PBEsol ΔSCF on r2SCAN+rVV10 geometries run on clean (110) surface of tungsten, surface W atom (bonded to 10 W, and to O and C of the adsorbate; 0.1 Å above the adsorbate-free surface's top heavy atom; one of 5 alike) beside the adsorbed product of the step W(CO)5* → W(CO)4* + CO* (earlier: W(CO)6 dissociates at its bond to CO), coverage 0.88 per nm² (remark: its lab check passed, but had no case like this; the product may have lower forms) finished: W 4f7/2 core-level binding energy relative to E_F (calibrated against one experimental peak) = 31.55 eV, E_B(W 4f7/2) − E_B(substrate W 4f7/2) = 0.16 eV
HSE06 ΔSCF on r2SCAN+rVV10 geometries run on OH-terminated m-HfO₂(-111) (terminal OH: 2.3 nm⁻², bridging OH: 2.3 nm⁻²), W atom (in C12H30N4W; bonded to 4 N, and to 2 O of the surface) of reacted W(NtBu)2(NMe2)2 (turned into C12H31N4OW (with OH from the slab, on Hf and O)), coverage 0.57 per nm² (remark: its lab check passed, but had no case like this; its calibration, in a metal, may not carry over; other products may be lower; less sure for a transition metal in a compound) finished: W 4f7/2 binding energy (referenced to the vacuum level of the adsorbate-free surface, calibrated to one measured line) = 38.71 eV